Simulation summary

* P63/mmc LiO(0001) on R-3m CuInO2(11-20): r²SCAN+rVV10 with HSE06 band edges valence-band edge of the film above that of the substrate -0.773 eV, conduction-band edge of the film above that of the substrate 1.90 eV
* Si(111) [Fd-3m] deposited on Ba3As2O8(0001) [R-3m]: r²SCAN+rVV10 with HSE06 band edges valence-band edge of the film above that of the substrate 1.60 eV, conduction-band edge of the film above that of the substrate -3.55 eV
* I4/mmm Ba4Sb2O(101) on P42/mnm TiO2(101): r²SCAN+rVV10 with HSE06 band edges valence-band edge of the film above that of the substrate 2.96 eV, conduction-band edge of the film above that of the substrate 0.545 eV
* La2O2Se(01-11) [P-3m1] deposited on PbTiO3(100) [Pm-3m]: r²SCAN+rVV10 with HSE06 band edges valence-band edge of the film above that of the substrate 0.725 eV, conduction-band edge of the film above that of the substrate 1.28 eV